HSE06 on r2SCAN geometries run on low-density amorphous InGaZnO4 (4.75 g/cm³), Ga atom (bonded to 4 O; 3.72 Å from the defect) at interstitial H (charge +1; as a hydroxyl; nearest metals In at 2.5 Å, In at 2.5 Å, Zn at 2.6 Å, In at 2.7 Å and In at 2.7 Å) (remark: such values missed their lab check; a learned potential made the glass; the sign means little, as η is near 1) finished: quadrupole interaction constant C_Q of the ⁷¹Ga nucleus = 8.2 MHz